DFT results

Calculations on In<sub>4</sub>TeSe<sub>2</sub>S (space group No. 156) with PET-MAD-S 1.6+D3(BJ) (machine-learned potential) yield a shear modulus (Hill average) of 15.65 GPa, a Young's modulus (Hill average) of 39.71 GPa, an elastic constant C11 of 66.69 GPa, an elastic constant C12 of 23.19 GPa, an elastic constant C13 of 13.70 GPa and an elastic constant C33 of 36.93 GPa.
Calculations on hcp Sc (space group No. 194) with GGA-PBEsol yield a resistivity times mean free path, ρλ (along c) of 5.114 10⁻¹⁶ Ω m².